DFT results

compound  case  method  remark  segregation energy relative to a substitutional site in bulk CuAl2 (negative = favorable segregation) [eV]
Zr substitution for Al at the (112)[1-10] symmetric tilt GB in CuAl2 (θ phase)  solute on the Al site 0.9 Å away from the interface plane, boundary area of 0.83 nm² per solute atom  r²SCAN  not checked against measurements  -0.30